r2SCAN+rVV10 gives a (202̄1) slab of CuY₂Ge₃ [P6/mmm, No. 191] a surface energy γ of 1.1 J/m^2.

r2SCAN+rVV10 predicts that the (100) surface of SrPt2 [Fd-3m] has a surface energy γ of 1.5 J/m^2.

r2SCAN+rVV10 predicts that the (100) surface of SrPtGe [P213] has a surface energy γ of 1.3 J/m^2.

r²SCAN predicts that a (110) slab of CdCu₂GeTe₄ [I4̄2m, No. 121] (remark: may be polar) has a surface energy γ of 0.4 J/m^2.

r²SCAN predicts that a (103) slab of HfDy₂S₅ [Pnma, No. 62] has a surface energy γ of 0.7 J/m^2.

r2SCAN+rVV10 gives a (110) slab of Hf₂Sb₃Te [Pnnm, No. 58] a surface energy γ of 0.7 J/m^2.

r²SCAN gives the (10-12) surface of Sn3Te2Se [P-3m1] a surface energy γ of 0.2 J/m^2.

r2SCAN+rVV10 gives a (113̄) slab of Pb₂Te₃ [C2/c, No. 15] a surface energy γ of 0.4 J/m^2.

r²SCAN predicts that a (100) slab of AlCsO₂ [Fd3̄m, No. 227] has a surface energy γ of 1.2 J/m^2.

r²SCAN predicts that a (101) slab of Ga₃Co₄V [I4/mmm, No. 139] has a surface energy γ of 2.1 J/m^2.

r²SCAN predicts that the (331) surface of MnRhZn6 [Fm-3m] has a surface energy γ of 1.3 J/m^2.

r2SCAN+rVV10 gives a (102) slab of Sn₂TeSe [Pm, No. 6] a surface energy γ of 0.3 J/m^2.